Calculated properties

1. WSSe, ultrathin sheet: SCAN (remark: doubtful) conduction band minimum below the vacuum level 4.17 eV
2. HgSnCl4, sheet: r²SCAN conduction band minimum below the vacuum level 4.97 eV
3. Y2S3, sheet: HSE06@PBE conduction band minimum below the vacuum level 4.18 eV
4. Sb2SeTe2, ultrathin sheet, +0.5% equibiaxial in-plane strain: GGA-PBEsol conduction band minimum below the vacuum level 4.43 eV